Computed values

crystal & symmetry & system & method & remark & average inverse relaxation time for phonon-defect scattering at 0.5 THz [ns⁻¹] & average inverse relaxation time for phonon-defect scattering at 1 THz [ns⁻¹] & average inverse relaxation time for phonon-defect scattering at 1.5 THz [ns⁻¹] & average inverse relaxation time for phonon-defect scattering at 2 THz [ns⁻¹] & average inverse relaxation time for phonon-defect scattering at 3 THz [ns⁻¹] & average inverse relaxation time for phonon-defect scattering at 4 THz [ns⁻¹] \\
\hline
zinc-blende GaAs & F-43m & interstitial F, charge +1, no free-carrier scattering, 1e20 defects/cm³ & r2SCAN + T-matrix and Boltzmann transport & this method missed its lab check on dopants that give free carriers; the defect's scattering is probably a little low; rough, as an atom is too loosely held to be harmonic; its structure depends on the supercell's size & 0.15 & 1.4 & 43 & 43 & 50 & 46 \\
bixbyite In2O3 & Ia-3 & Er on In's site, C2-symmetric In site, charge +2, no free-carrier scattering, 1e20 defects/cm³ & PBEsol (partly with r2SCAN force constants) + T-matrix and Boltzmann transport & the same calculation in r2SCAN missed its lab check on dopants that give free carriers; the defect's scattering is probably a little low & 0.097 & 1.5 & 8.8 & 37 & 100 & 86 \\